Computed values

## 4H-copper(0001) (P6$_3$/mmc), 10.3 Å thin film
PBEsol results
mean nearest-neighbour distance: 2.512 Å
geometric slab thickness excluding atomic radii: 8.198 Å
closest atom–atom distance: 2.511 Å

## TaMo2 (Fmmm), (110) surface, 3.9 Å film
PBE results
mean nearest-neighbour distance: 2.503 Å
geometric slab thickness excluding atomic radii: 2.433 Å
closest atom–atom distance: 2.308 Å

## In2Ga2AlAs5 (R3m), (11-20) surface, 8.3 Å film
PBEsol results
mean nearest-neighbour distance: 2.475 Å
geometric slab thickness excluding atomic radii: 7.087 Å
closest atom–atom distance: 2.425 Å

## GaInCu$_2$O$_4$(11$\bar{2}$0) (P$\bar{3}$m1), 8.0 Å thin film
PBE results
mean nearest-neighbour distance: 1.908 Å
geometric slab thickness excluding atomic radii: 6.737 Å
closest atom–atom distance: 1.840 Å